Calculated properties

Within transition-state theory on RPBE//r²SCAN+rVV10, the reaction O-AlMeCl* + NH3 → O-AlCl(NH2)* + CH4 (co-reactant's ligand exchange; following O-H* + AlMe2Cl → O-AlMeCl* + CH4; the grafted Al is bonded to one O and one OH of the surface) on α-cristobalite SiO2(101) with 4.9 single silanols per nm² (1.63 nm² cell) (remark: r2SCAN+rVV10 missed its lab check on barriers) is found to have a log10 of the reaction rate per free site in s⁻¹ from the gas at 1 Torr and 300 °C of -2.0, a log10 of the reaction rate per free site in s⁻¹ from the gas at 1 Torr and 400 °C of -1.5, a lg(k/s⁻¹), adsorbed state → TS, at 100 °C of -5.5, a lg(k/s⁻¹), adsorbed state → TS, at 200 °C of -1.9, a lg(k/s⁻¹), adsorbed state → TS, at 300 °C of 0.5 and a lg(k/s⁻¹), adsorbed state → TS, at 400 °C of 2.1. A Si_{Ga}-Fe_{Ga} pair in gallium nitride (GaN) (charge +1, spin 5/2, about C1 symmetry, nucleus: Si with 4 N at 1.77 to 1.79 Å, part of the defect, 3.18 Å from the atom with the most spin) was studied in PBEsol on HSE06 geometries, where its spin density integrated over the atom's Voronoi cell equals 0.015 electrons. the elementary step HCOO* + * → HCO* + O* on Pt(111) was studied in harmonic transition-state theory on optB88-vdW//rev-vdW-DF2 (remark: the same calculation in rev-vdW-DF2 missed its lab check on barriers), where its log10 kf(200 °C) in s⁻¹ equals -3.7, its log10 kf(300 °C) in s⁻¹ equals -0.9, its log10 kf(400 °C) in s⁻¹ equals 1.2 and its log10 of the reverse rate constant in s⁻¹ at 300 °C, per site at unit coverages equals 4.3. the reaction Si(OH)3-OH + H2O (Si–O cleavage, aq) (no additional explicit waters, 1 M etchant, associative alternative to the lowest path found) was studied in PBE0-D3(BJ)/SMD//B3LYP-D4 (remark: this method missed its lab check), where its Gibbs free energy barrier at 25 °C (largest rise from the reactants or any preceding minimum) equals 137.2 kJ mol⁻¹. BH3* → BH2* + H* on Rh(211) already carrying 10.3 × 10¹⁴ B adatoms/cm² (slab area 1.07 × 10⁻¹⁴ cm² per cell) was studied in RPBE//rev-vdW-DF2, where its forward activation barrier from the adsorbed reactant equals 0.24 eV, its reverse activation energy relative to the separately adsorbed products equals 0.67 eV, its ETS relative to the gas-phase reactant equals -1.71 eV and its TS energy shift, covered minus clean surface, gas-referenced equals 0.30 eV. a free-standing (010) slab of nonpolar orthorhombic (Pbcn) HfO2 with 6 cation layers (planes indexed using lattice constants 4.9, 5.7, 5.2 Å, after adsorption of 2 H2O on each face of the 25 Å² cell) was studied in r²SCAN+rVV10 (remark: not checked against measurements; it may have no barrier to the lower form; only metastable), where its energy with respect to the bulk monoclinic (P21/c) phase and isolated H2O at 0 K equals 94.4 meV per cation and its ΔE above the lowest-energy configuration found for the same film equals 47 meV per cation. A Te_{Si}-S_{Si} pair in silicon (Si) (ground-state configuration in each charge state) was studied in HSE06, where its formation energy relative to the unstrained crystal at -1.5% hydrostatic volume strain, charge +2, Fermi energy at the valence band edge equals 122 meV, its formation energy relative to the unstrained crystal at +1.5% hydrostatic volume strain, charge +2, Fermi energy at the valence band edge equals -121 meV, its formation energy shift for q = +2 at EF = EV under -2% in-plane biaxial strain on (001), energetically preferred orientation equals 366 meV, its formation energy shift for q = +2 at EF = EV under +2% in-plane biaxial strain on (001), energetically preferred orientation equals 106 meV, its E_form(ε = -1%) − E_form(ε = 0), uniaxial σ ∥ [110], q = +2, EF = EV, lowest-energy orientation equals 142 meV and its E_form(ε = +1%) − E_form(ε = 0), uniaxial σ ∥ [110], q = +2, EF = EV, lowest-energy orientation equals -25 meV. Within ωB97M(2) with measured sublimation enthalpies and rev-vdW-DF2's formation energy of the solid, the reaction RuCp2(g) + 3 Al(C2H5)3(g) → RuAl(s) + 2 AlCp(g) + 6 C2H4(g) + 3 C2H6(g) + 3/2 H2(g) (remark: the same calculation in ωB97M-V missed its lab check) is found to have a ΔH(298 K) of reaction of 3.78 eV. Within r²SCAN, Th diffusion along the coincidence interface of Ir(111) with TiN(001) (surface cell ratio 16:11, misorientation 4.3°, ε1 = 3.6% and ε2 = 0.3% in TiN) (remark: this method missed its lab check; an idealized interface) is found to have an excess energy of Th on a substitutional site over the most favorable Th configuration there of 0.00 eV and an energy of the Th–vacancy pair on the Ir lattice sites above the Th ground-state configuration there of 0.12 eV. Within ωB97X-D3(BJ), gaseous SnClF3 is found to have a dipole moment of 1.48 D. Within r²SCAN+rVV10//rev-vdW-DF2, a CH3C adlayer on the Al/Cu-terminated (101) surface of θ-CuAl2 (slab area 1.41 × 10⁻¹⁴ cm² per cell) (remark: not checked against measurements; the surface itself rearranges) is found to have an average formation energy per adsorbate at a coverage of 2.8 nm⁻², relative to gas-phase CH4 and H2 of 2.58 eV, an average formation energy per adsorbate at a coverage of 4.3 nm⁻², relative to gas-phase CH4 and H2 of 2.57 eV, an average formation energy per adsorbate at a coverage of 5.7 nm⁻², relative to gas-phase CH4 and H2 of 2.56 eV, an average formation energy per adsorbate at a coverage of 8.5 nm⁻², relative to gas-phase CH4 and H2 of 2.67 eV and an average formation energy per adsorbate at a coverage of 9.9 nm⁻², relative to gas-phase CH4 and H2 of 2.76 eV. A Na_{Mo} center in hexagonal molybdenum ditelluride was studied in r²SCAN+rVV10 with HSE06 band edges, where its zero-phonon line energy E_ZPL for capture of a hole by the defect with charge -2 equals 0.71 eV, its structural relaxation energy after a defect of charge -2 captures a hole equals 0.05 eV and its emission linewidth at 300 K for hole capture by the -2 charge state equals 0.12 eV.